[LAK on r2SCAN geometries] amorphous InGaZnO4, Ga atom (bonded to 5 O and 1 H; to 5 O without the defect; 1.83 Å from the defect) at interstitial H (charge -1; as H on metal; nearest metals Zn at 1.6 Å, Ga at 1.8 Å, Ga at 2.7 Å, In at 3.1 Å and Ga at 3.3 Å) (remark: such values missed their lab check; a learned potential made the glass; usually not the lowest form at this charge): quadrupole coupling C_Q of ⁷¹Ga = -11.6 MHz